crystal	symmetry	system	method	result
PdTe2	No. 164	-	PBEsol+DMFT	max. long-lived d moment (PM state) 0.034 Bohr magnetons; largest instantaneous d-electron local moment 0.816 Bohr magnetons
Fe4InAl3	No. 47	-	PBEsol+DMFT	max. long-lived d moment (PM state) 0.744 Bohr magnetons; largest instantaneous d-electron local moment 1.803 Bohr magnetons; effective mass enhancement 1.891
L12 TaCo3	No. 221	Au substitutional on Co, 1 in 24	PBEsol+DMFT	max. long-lived d moment (PM state) 0.254 Bohr magnetons; largest instantaneous d-electron local moment 1.448 Bohr magnetons
Y3CoTe(010)	No. 11	3.9 Å film	PBEsol+DMFT	max. long-lived d moment (PM state) 0.102 Bohr magnetons; largest instantaneous d-electron local moment 1.408 Bohr magnetons; effective mass enhancement 1.042
SrCu2O3	No. 65	-	PBEsol+DMFT	max. long-lived d moment (PM state) 0.794 Bohr magnetons; largest instantaneous d-electron local moment 0.920 Bohr magnetons
NiZn2O4	No. 74	Cd substitutional on Zn (6-fold site), 1 in 8	PBEsol+DMFT	max. long-lived d moment (PM state) 0.301 Bohr magnetons; largest instantaneous d-electron local moment 1.235 Bohr magnetons
A15 V3Al	-	In substitutional on Al, 25% In	PBEsol+DMFT	max. long-lived d moment (PM state) 0.404 Bohr magnetons; largest instantaneous d-electron local moment 1.951 Bohr magnetons
BaFeN3(010)	No. 12	6.6 Å film	PBEsol+DMFT	max. long-lived d moment (PM state) 1.584 Bohr magnetons; largest instantaneous d-electron local moment 2.292 Bohr magnetons; effective mass enhancement 3.094
MgV2O4	No. 74	-	PBEsol+DMFT	max. long-lived d moment (PM state) 1.925 Bohr magnetons; largest instantaneous d-electron local moment 2.142 Bohr magnetons
kagome FeGe	-	Be substitutional on Ge (site 2 of 2), 1 in 18	PBEsol+DMFT	max. long-lived d moment (PM state) 1.066 Bohr magnetons; largest instantaneous d-electron local moment 1.933 Bohr magnetons
NiIn4Ag	P4/mmm	-	PBEsol+DMFT	max. long-lived d moment (PM state) 0.045 Bohr magnetons; largest instantaneous d-electron local moment 0.923 Bohr magnetons; effective mass enhancement 1.100
Co	No. 191	-	PBEsol+DMFT	max. long-lived d moment (PM state) 0.804 Bohr magnetons; largest instantaneous d-electron local moment 1.615 Bohr magnetons; effective mass enhancement 2.301